Computed values

Task: estimate the PBEsol on r2SCAN geometries result for an excess Ge atom in non-crystalline W$_{39}$Si$_{23}$N$_{38}$ (relaxed from the largest voids, site-averaged) (remark: the same calculation in r2SCAN missed its lab check; a learned potential made the glass; the glass settled further at some sites; single hops understate the barrier to diffusion).
Answer: lowest hopping barrier (single jump) 1.37 eV and saddle-point solution energy of the lowest-barrier hop vs. bulk Ge 1.90 eV

Task: estimate the HSE06 result for a vacancy of C next to interstitial H in 4H-SiC (P63mc) (on the hexagonal site of C, net spin 1 μB at charge +2 and 0 μB at charge +1, in a metastable form at charge +1) (remark: one charge is never the lowest (negative U); such values missed their lab check).
Answer: relaxation energy in charge state +2, from the equilibrium geometry of charge state +1 0.71 eV, Huang–Rhys factor on the q = +2 potential energy surface, starting from the q = +1 structure 17, effective mode energy in charge state +2, one-dimensional +2/+1 configuration coordinate 38 meV, relaxation energy in charge state +1, from the equilibrium geometry of charge state +2 0.64 eV, Huang–Rhys factor on the q = +1 potential energy surface, starting from the q = +2 structure 14 and effective mode energy in charge state +1, one-dimensional +2/+1 configuration coordinate 41 meV

Task: estimate the LAK on r2SCAN geometries result for Pb-doped InP (F-43m, 3.1×10²⁰ cm⁻³, 1.56% of In sites substituted) (periodic doping, neutral charge state, lattice vectors held at pristine r2SCAN+rVV10 values, SOC off) (remark: not checked against measurements).
Answer: energy shift of the top of the valence band on doping, with the cores of the host atoms lined up -0.002 eV, remaining spectral weight at the top of the valence band 100 %, Pb character of the VBM 0.3 % and minority-spin VBM minus majority-spin VBM 0.012 eV

Q: What does PBEsol on r2SCAN+rVV10 geometries give for a free-standing (001) slab of polar orthorhombic (Pca21) HfO$_{2}$ with 8 cation layers (c-axis polarization, 1×2 surface periodicity, positive face gaining and negative face losing 1 O²⁻ per 52 Å²) (remark: not checked against measurements)?
A: The E$_{vac}$ at the face with positive polarisation charge referenced to E$_{vac}$ at the face with negative polarisation charge is -0.34 eV.

Q: What does TASK on r2SCAN geometries give for c-Si (Fd-3m) at a substitutional In doping level of 3.9×10²⁰ cm⁻³ (atomic fraction 0.781%) (periodic dopants in charge state q = 0, undoped lattice parameters from r2SCAN, w/o SOC) (remark: the same calculation in HSE06 missed its lab check)?
A: The optical effective mass of the undoped host at the same hole concentration in the rigid-band approximation is 0.313 m0 and the unscreened intraband plasma energy ħω_p of the dopant-free host with the Fermi level rigidly shifted to the same hole density is 1.31 eV.

Q: What does ωB97M-V/SMD//B3LYP-D4 give for the second intermediate in the aqueous cleavage of the Hf-O bond of Hf(OSiH3)2(OH)-OSiH3 (a cluster model of a silicate of Hf) by HF with H3O⁺ (3 further explicit waters, etchant at 1 mol/L, its parts already together, a path on which the metal first binds the new group; at this point: with the bond whole and a new group other than water on the metal)?
A: The Wiberg index of the scissile Hf–O bond to the leaving group is 0.36, the IAO-derived charge of the hafnium center is 1.79 e, the IAO charge on the leaving O is -0.84 e and the bond order (Wiberg) of the new Hf–F linkage is 0.72.

Task: estimate the PBEsol result for a single Ta adatom on bare Ge(100), with buckled dimers (p(2×2)) (remark: the same calculation in r2SCAN+rVV10 missed its lab check on metal adatoms; it lies within the top layers, so is no ordinary adatom).
Answer: adsorption energy referenced to the isolated gas-phase atom (negative if bound) -7.297 eV

Task: estimate the r²SCAN result for an O atom (bonded to 1 In, 1 Ga and 2 Zn; 3.66 Å from the defect) at an O vacancy with one H 2.2 Å away (charge -1; as H on metal; the missing O was bonded to 2 In and 1 Zn; the metals nearest to the vacant site are Zn at 1.7 Å, In at 2.0 Å, In at 2.4 Å, Zn at 2.9 Å and Ga at 3.5 Å) in amorphous In-Ga-Zn-O (In:Ga:Zn = 2:1:2) (remark: such values missed their lab check; a learned potential made the glass; metals trap two of the electrons, and in HSE06 such forms are almost never as stable as charge +1).
Answer: C_Q (e²qQ/h) of ¹⁷O -1.43 MHz and asymmetry parameter of the nuclear quadrupole interaction 0.33

Q: What does PBEsol on HSE06 geometries give for an yttrium–yttrium defect pair (YAl–YAl) in wurtzite aluminium nitride (P6$_{3}$mc, No. 186) (charge -1, spin 1/2, about Cs symmetry, nucleus: Al with 4 N at 1.86 to 1.94 Å, 3.08 Å from the atom with the most spin) (remark: the isotropic part lacks core polarization)?
A: The ²⁷Al isotropic hyperfine coupling constant is 42.3 MHz and the axial part b of the aluminum-27 hyperfine interaction (A∥ = A$_{iso}$ + 2b) is 6.98 MHz.

Task: estimate the r2SCAN+rVV10 result for a surface Zn atom (bonded to 2 F and 2 O, and to Cl of the adsorbate; 1.3 Å below the adsorbate-free surface's top heavy atom) beside reacted TiCl4 (split into Cl3Ti (on F, O and Zn) and Cl (on Zn)) on fluorinated wurtzite ZnO(10$\bar{1}$0) slab, 11.9 F per nm² (coverage = 0.75/nm2) (remark: the surface is metastable, as it has a lower form; other products may be lower).
Answer: shortest Zn–F bond length 1.94 Å, distance from Zn to its farthest bonded F neighbor 2.07 Å, shortest Zn–O bond length 2.05 Å, distance from Zn to its farthest bonded O neighbor 2.09 Å and interatomic distance of the Zn-Cl bond (substrate to adsorbate) 2.35 Å

Q: What does harmonic transition-state theory on RPBE//rev-vdW-DF2 give for the reaction SiH3Cl* → SiH3* + Cl* on Si-terminated MnP-type RhSi(011) (axes b < a < c) precovered with 4.4 PF3 per nm² (1.58 nm² surface supercell) (remark: an adsorbed state may be short-lived; the reactant is unbound in this method, so this means little)?
A: The log10 of the forward rate constant in s⁻¹ at 200 °C is -12.5, the log10 of the forward rate constant in s⁻¹ at 300 °C is -8.4 and the log10 of the forward rate constant in s⁻¹ at 400 °C is -5.6.

Task: estimate the rev-vdW-DF2 result for the reaction Si2H6* → 2 SiH3* on Si-terminated CoSi2(111) precovered with 2.7 (Cp) per nm² (1.49 nm² surface supercell) (remark: this method missed its lab check on clean surfaces' barriers; the barrier may be far too high, as the path may not begin at the reactant's lowest pose; the layer rearranges into a higher form than its reference, and a lower one may exist; the search may have missed a lower arrangement of the layer).
Answer: forward barrier E$_{a}$,fwd, referenced to the adsorbed reactant 1.62 eV, E$_{a}$ of the reverse step, with the products adsorbed apart as the reference 2.49 eV and transition-state energy referenced to the vapour-phase reactant 1.25 eV